We ran HSE06 hybrid DFT on In substituting for Mn in Cs2MnBr6 [Fm-3m] (1 in 4) (remark: doubtful: the moment doesn't fit the electron count, so bands are partly filled on this k-mesh) and found that its theoretical maximum bandgap in the neighbourhood of the Fermi energy is 1.710 eV, its theoretical energy gap between occupied and unoccupied states is 0.000 eV, its net spin magnetization integrated over the cell is 9.55 μ_B and its largest single-site spin moment (m<sub>max</sub>) is 3.576 μ_B.
When a (101) film of Ag1 Cu3 Pd2 (about 8 Å thick ({310} on the underlying cubic axes)) is calculated with HSE06 hybrid DFT, the theoretical energy band gap is 0.00 eV.